First-principles data

CdTe (cadmium telluride) (Pbca), (010) surface plane, slab thickness = 9.2 Å | PBEsol | electron affinity χ: 3.77 eV [experimental value: CdTe (F-43m): electron affinity = 4.28 eV (p-type)]
RbTeF₆, film, in (112̄0) orientation,, roughly 8 angstroms thick, using the ordered phase's crystallographic axes | SOGGA | E_vac − EF: 6.84 eV
PbO₂ (lead(IV) oxide) (Pnma), Cd-on-Pb substitution, 1/8 substitution | PBEsol | electronic density of states near the Fermi level (within about 0.4 eV): 0.792 states/eV per atom
LaNi2Ga (R-3m), Co substituting for Ni, 1 in 16 | PBEsol | electronic density of states near the Fermi level (within about 0.4 eV): 0.712 states/eV per atom
Fe₅Co₃PdNi (110) (P4mm), slab thickness = 7.6 Å | HSE06 | E_vac − EF: 4.70 eV
Zn₆S₅Te (100) (C2), slab thickness = 17.4 Å | HISS | ionization potential (IP): 6.58 eV
Mg2InBi (P4/mmm), Sb substituting for Bi, 1 in 8 | PBEsol | electronic density of states near the Fermi level (within about 0.4 eV): 0.389 states/eV per atom
SrCaSi (P31m), Ga-on-Si substitution (next to 6 Ca and 3 Sr), 1/9 substitution | HSE06 | total magnetization of the cell: 1 μB | largest atomic spin magnetic moment: 0.046 μB
Hf3TiP4 (P3m1), (11-20) surface, 7.2 Å film | rev-vdW-DF2 | E_vac − EF: 4.46 eV
TiTa₂VSi₈ (C2) | r²SCAN+rVV10 | electronic density of states near the Fermi level (within about 0.4 eV): 0.422 states/eV per atom
Sc₅HfN₄ (100) (C2/m), slab thickness = 20.2 Å | PBEsol | calculated energy band gap: 0.00 eV
Y₂CuSe (R3̄m), neutral missing Cu atom, 28 atoms per supercell, pure elements as reference | HSE06 (remark: doubtful: it includes the strain energy of another functional's geometry) | defect formation enthalpy ΔHf: 0.43 eV
Hf₂ZrC₃ (P3̄m1) | mBEEF | electronic density of states near the Fermi level (within about 0.4 eV): 0.132 states/eV per atom
LaAg₃Al₂ (P6/mmm), Au-on-Ag substitution, with 5.56% gold | HSE06 | electronic density of states near the Fermi level (within about 0.4 eV): 0.453 states/eV per atom
Ti4TaAl5 (P4/mmm), Pb substituting for Al (site 2 of 3), 1 in 20 | r²SCAN+SOC | electronic density of states near the Fermi level (within about 0.4 eV): 0.719 states/eV per atom
Ca4IrRh2PtSi4 (Pm) | TM (remark: doubtful: it includes the strain energy of another functional's geometry) | formation energy from the elements: -0.82 eV atom⁻¹